GaN (wurtzite), Zn content 16.7% and Nb content 8.33% of cation sites, 0 GPa, one Ga36Zn8Nb4N48 quasirandom supercell, spatially uniform +P to −P switching through P6_3/mmc; r2SCAN meta-GGA (remark: not checked against measurements); switching barrier 374.9 meV per formula unit; energy of the reversed state relative to the start, with the dopants left in place 1.8 meV per formula unit; spontaneous polarization (half the charge switched along c) 130.8 μC/cm²
polar orthorhombic (Pca21) ZrO2 with La on 6.25% of the cation sites, Ge on 3.12% of the cation sites and compensating vacancies on 1.56% of the O sites, stress-free, one quasi-random Zr29La2GeO63 cell, uniform polarization reversal through the tetragonal structure; r2SCAN meta-GGA (remark: not checked against measurements; probably an upper bound); switching barrier 25.6 meV per formula unit
polar orthorhombic (Pca21) ZrO2 with Mg on 6.25% of the cation sites and compensating vacancies on 3.12% of the O sites, stress-free, one quasi-random Zr30Mg2O62 cell, lowest unconstrained path found for polarization reversal in 32 formula units; GGA-PBEsol (remark: not checked against measurements); switching barrier 9.7 meV per formula unit
vacancy-compensated Ca-doped Pca2₁ HfO2, Ca on 3.12% of cation sites and vacancies on 1.56% of O sites, (001) film, in-plane biaxial strain -1%, a single quasi-random Hf31CaO63 configuration, best (lowest) unconstrained path found for reversing P in 32 f.u.; HSE06 on r²SCAN+rVV10 geometries (remark: not checked against measurements; the path passes a structure below both polar states); switching barrier 34.0 meV per formula unit
vacancy-compensated Mg-doped Pca2₁ HfO2, Mg on 3.12% of cation sites and vacancies on 1.56% of O sites, (001)-oriented film at -1% epitaxial strain, biaxial, one Hf31MgO63 special quasirandom structure, uniform switching in which polar layers become spacers and vice versa; HSE06 on r²SCAN+rVV10 geometries (remark: not checked against measurements); switching barrier 73.4 meV per formula unit
polar o-ZrO2 co-doped with cation-site Gd (6.25%) and anion-site F (3.12%), σ = 0, one Zr30Gd2O62F2 SQS supercell, coherent polarization reversal with polar/spacer layer exchange; HSE06 on r²SCAN+rVV10 geometries (remark: not checked against measurements); switching barrier 47.3 meV per formula unit
polar orthorhombic (Pca21) ZrO2 with La on 3.12% of the cation sites and Nb on 3.12% of the cation sites, stress-free, one quasi-random Zr30LaNbO64 cell, uniform polarization reversal with oxygen crossing the cation planes, through Pbcm; DFT-LDA (remark: not checked against measurements); switching barrier 126.1 meV per formula unit; energy of the reversed state relative to the start, with the dopants left in place 0.1 meV per formula unit; spontaneous polarization (half the charge switched along c) 66.4 μC/cm²
AlN (wurtzite), Zn content 16.7% and Si content 16.7% of cation sites, zero external stress, single Al32Zn8Si8N48 SQS cell, lowest-lying free (unconstrained) switching path found, 48-f.u. cell; r2SCAN meta-GGA (remark: not checked against measurements); switching barrier 89.5 meV per formula unit
charge-compensated wurtzite Al0.75Sc0.25N with 4.17% of the cation sites and 4.17% of the N sites vacant, 0 GPa, one Al34Sc12N46 quasirandom supercell, spatially uniform +P to −P switching through P6_3/mmc; DFT-LDA (remark: not checked against measurements); switching barrier 45.9 meV per formula unit; energy of the reversed state relative to the start, with the dopants left in place 3.0 meV per formula unit
vacancy-compensated Co-doped Pca2₁ ZrO2, Co on 3.12% of cation sites and vacancies on 1.56% of O sites, fully relaxed, one Zr31CoO63 SQS, uniform switching through the tetragonal P4_2/nmc structure; HSE06 on r²SCAN+rVV10 geometries (remark: not checked against measurements); switching barrier 30.6 meV per formula unit
vacancy-compensated Mn-doped Pca2₁ ZrO2, Mn on 6.25% of cation sites and vacancies on 3.12% of O sites, zero external stress, single Zr30Mn2O62 SQS cell, concerted ferroelectric switching by O migration across the cation layers via Pbcm; DFT-LDA (remark: not checked against measurements); switching barrier 119.9 meV per formula unit; energy of the reversed state relative to the start, with the dopants left in place 0.2 meV per formula unit; spontaneous polarization (half the charge switched along c) 64.4 μC/cm²
vacancy-compensated Cd-doped Pca2₁ HfO2, Cd on 6.25% of cation sites and vacancies on 3.12% of O sites, σ = 0, one Hf30Cd2O62 SQS supercell, coherent polarization reversal with polar/spacer layer exchange; r2SCAN meta-GGA (remark: not checked against measurements); switching barrier 72.7 meV per formula unit; energy of the reversed state relative to the start, with the dopants left in place 39.0 meV per formula unit; spontaneous polarization (half the charge switched along c) 47.0 μC/cm²
polar orthorhombic (Pca21) Hf0.5Zr0.5O2 with Ga on 6.25% of the cation sites and Ta on 6.25% of the cation sites, stress-free, one quasi-random Hf14Zr14Ga2Ta2O64 cell, uniform polarization reversal with the polar and spacer layers swapping roles; GGA-PBEsol (remark: not checked against measurements; another path to the same state is lower); switching barrier 66.8 meV per formula unit
GaN (wurtzite), Ca content 4.17% and Hf content 4.17% of cation sites, 0 GPa, one Ga44Ca2Hf2N48 quasirandom supercell, spatially uniform +P to −P switching through P6_3/mmc; DFT-LDA (remark: not checked against measurements); switching barrier 403.5 meV per formula unit; energy of the reversed state relative to the start, with the dopants left in place 3.6 meV per formula unit; spontaneous polarization (half the charge switched along c) 131.8 μC/cm²
polar orthorhombic (Pca21) HfO2 with Gd on 6.25% of the cation sites and Nb on 6.25% of the cation sites, stress-free, one quasi-random Hf28Gd2Nb2O64 cell, lowest unconstrained path found for polarization reversal in 32 formula units; r²SCAN+rVV10 (remark: not checked against measurements; its saddle is one of uniform reversal); switching barrier 54.7 meV per formula unit
polar orthorhombic (Pca21) HfO2 with Sn on 25% of the cation sites, zero external stress, single Hf24Sn8O64 SQS cell, concerted ferroelectric switching by O migration across the cation layers via Pbcm; DFT-LDA (remark: not checked against measurements); switching barrier 161.4 meV per formula unit; energy of the reversed state relative to the start, with the dopants left in place 1.1 meV per formula unit; spontaneous polarization (half the charge switched along c) 73.2 μC/cm²